At the HSE06 on r²SCAN+rVV10 geometries level, a free-standing (001) film of 4 cation layers cut from monoclinic (P21/c) ZrO2 (with 2 H2O taken up on each face per 27 Å² cell) (remark: not checked against measurements; sensitive to the arrangement of H) shows an absolute value of the vacuum-level discontinuity across the film of 0.00 eV and a Δ(E_vac − E_VBM) relative to the bare film (bulk VBM, mean of the two faces) of -1.26 eV.
According to LDA on r²SCAN+rVV10 geometries, a free-standing (-101) film of 8 cation layers cut from monoclinic (P21/c) HfO2 (with 2 H2O taken up on each face per 35 Å² cell) (remark: not checked against measurements; sensitive to the arrangement of H) has an absolute value of the vacuum-level discontinuity across the film of 0.00 eV.
According to PBEsol on r²SCAN+rVV10 geometries, an isolated slab with 6 metal-atom layers built from bulk P42/nmc Hf0.5Zr0.5O2 in the (110) orientation (indices in the a, b, c = 3.6, 3.6, 5.2 Å setting, Hf/Zr alternating plane by plane, after adsorption of 1 H2O per side per 26 Å² cell) (remark: not checked against measurements; it may have no barrier to the lower form; sensitive to the arrangement of H; only metastable) has an absolute value of the vacuum-level discontinuity across the film of 0.03 eV.
At the LDA on r²SCAN+rVV10 geometries level, free-standing TiO2 in the rutile structure (P42/mnm, (110) slab, thickness = 4 cation layers) ((2×1) cell, NH-for-O substitution at a coverage of 2 per 38 Å² on each side) (remark: not checked against measurements; sensitive to the arrangement of H) shows an absolute value of the vacuum-level discontinuity across the film of 0.00 eV.
According to r²SCAN on r²SCAN+rVV10 geometries, a free-standing (110) film of 10 cation layers cut from zinc blende (F-43m) AlN (indexed with a = 4.4 Å, b = 4.4 Å, c = 4.4 Å, (2×2) slab, each surface with 3 adsorbed H2O per 54 Å²) (remark: not checked against measurements; sensitive to the arrangement of H) has an absolute value of the vacuum-level discontinuity across the film of 0.00 eV.